Computed values

| Formula | Space group | Functional | Volume [Å³ per atom] |
|---|---|---|---|
| Sc5Ru4Rh | P4/mmm | DFT-PBEsol | 16 |
| Mg3Pd3Ga2 | Cmcm | MACE-MPA-0 (machine-learned potential) | 18 |
| Ca3Au6Si2Ge4 | Fmm2 | PET-OMat-S (machine-learned potential) | 21 |
| Rb2PdH2 | I4/mmm | MACE-MPA-0 (machine-learned potential) | 24 |